DFT results

At the r2SCAN+rVV10 level, Ni-doped Cu(111)/bilayer graphene coincidence interface (solute substituted into the most highly compressed Cu site, one per 0.66 nm², 12:13 surface cells matched, rotation angle 16.1°, graphene strains -1.5% and -1.5%) (remark: not checked against measurements; an idealized interface, with no sites tried inside the graphene) shows a solute segregation energy, referenced to a substitutional site in bulk Cu (negative values favour segregation) of 0.02 eV.

According to r2SCAN, Bi impurity at the fcc Cu Σ9[11̄0](111)/(1̄1̄5) asymmetric tilt grain boundary (solute on the Cu site 1.0 Å away from the interface plane, boundary area of 1.00 nm² per solute atom) (remark: this method missed its lab check) has a solute segregation energy, referenced to a substitutional site in bulk Cu (negative values favour segregation) of -0.77 eV.

According to r2SCAN, Au at the coincidence interface of Cu(111) with O-terminated α-quartz SiO2(0001) (one solute atom per 0.66 nm², matched at 4:1 surface cells, rotated by 0°, SiO2 strained by 2.8% and 2.8%) (remark: not checked against measurements; an idealized interface, with no sites tried inside the SiO2) has a ΔE_seg for the most stable segregation site, bulk Cu substitutional reference (negative = attractive) of -0.22 eV.

According to r2SCAN, niobium at the coincidence-lattice interface of copper (111) with the tantalum-terminated (0001) face of WC-type TaN (Cu replaced by a solute atom 1.1 Å from the interface, coverage one solute per 0.66 nm², 4 and 3 surface cells matched, relative rotation 30°, TaN strained -0.6% and -0.6%) (remark: not checked against measurements; an idealized interface, with no sites tried inside the TaN) has a solute segregation energy, referenced to a substitutional site in bulk Cu (negative values favour segregation) of -0.24 eV.